DFT results

Task: estimate the r²SCAN+rVV10 result for the reaction Cl* + H* → HCl(g) (recombinative desorption) at neighbouring atoms of two dimers in one row (Si-Cl and Si-H) on H-precovered Si(001)-(2×1), reaction site excepted, with one C atom as the nearest non-bonded top-layer neighbour of like type (slab model with a 2.36 nm² lateral cell).
Answer: d(Cl–H) at the TS (bond formed) 1.36 Å, transition-state interatomic distance of the Si–H bond broken in the reaction 2.18 Å, transition-state interatomic distance of the Si–Cl bond broken in the reaction 3.31 Å and lower bound on the size of the imaginary frequency along the reaction coordinate at the TS 129 1/cm

Q: What does r²SCAN+rVV10 give for the reaction Cl* + H* → HCl(g) (recombinative desorption) at neighbouring atoms of two dimers in one row (Ge-Cl and Ge-H) on clean Ge(001)-(2×1) apart from the reaction site (slab model with a 2.56 nm² lateral cell)?
A: The d(Cl–H) at the TS (bond formed) is 1.45 Å, the transition-state interatomic distance of the Ge–H bond broken in the reaction is 2.02 Å, the transition-state interatomic distance of the Ge–Cl bond broken in the reaction is 2.60 Å and the lower bound on the size of the imaginary frequency along the reaction coordinate at the TS is 132 1/cm.

Task: estimate the r²SCAN+rVV10 result for the reaction Cl* + H* → HCl(g) (recombinative desorption) at neighbouring atoms of two dimers in one row (Si-Cl and Si-H) on otherwise clean Si0.5Ge0.5(001)-2×1, strained to the lattice of Si (−2.0%) (2.36 nm² cell) (remark: one random arrangement of the alloy; the saddle may be that of another motion).
Answer: d(Cl–H) at the TS (bond formed) 1.29 Å, transition-state interatomic distance of the Si–H bond broken in the reaction 3.55 Å, transition-state interatomic distance of the Si–Cl bond broken in the reaction 2.69 Å and lower bound on the size of the imaginary frequency along the reaction coordinate at the TS 245 1/cm

Task: estimate the r²SCAN+rVV10 result for the reaction Cl* + H* → HCl(g) (recombinative desorption) at the two atoms of one dimer (Si-Cl and Si-H) on otherwise clean Si(001)-2×1 with one As atom in the nearest like top site not bonded to the site (slab model with a 2.36 nm² lateral cell) (remark: the saddle may be that of another motion).
Answer: d(Cl–H) at the TS (bond formed) 1.29 Å, transition-state interatomic distance of the Si–H bond broken in the reaction 3.70 Å, transition-state interatomic distance of the Si–Cl bond broken in the reaction 2.91 Å and lower bound on the size of the imaginary frequency along the reaction coordinate at the TS 125 1/cm